First-principles data

Calculations on the reaction SiBr4* → SiBr3* + Br* on Si-terminated tetragonal WSi2(112) with rev-vdW-DF2 yield a transition-state Br–Si bond length for the bond being broken of 2.45 Å, a magnitude of the TS imaginary frequency with the slab atoms held fixed of 88 1/cm, a net charge on the adsorbate at the saddle point (Bader partitioning) of -0.41 e and an E<sub>ZPE</sub>(TS) − E<sub>ZPE</sub>(IS) of -0.04 eV.
With rev-vdW-DF2, we obtain for SiBr<sub>2</sub>(a) → SiBr(a) + Br(a) on the Mo(111) facet (remark: a reactant or product has no intact minimum; further bonds break past the saddle) a transition-state Br–Si bond length for the bond being broken of 2.82 Å, a magnitude of the TS imaginary frequency with the slab atoms held fixed of 79 1/cm, a net charge on the adsorbate at the saddle point (Bader partitioning) of -0.77 e and an E<sub>ZPE</sub>(TS) − E<sub>ZPE</sub>(IS) of -0.01 eV.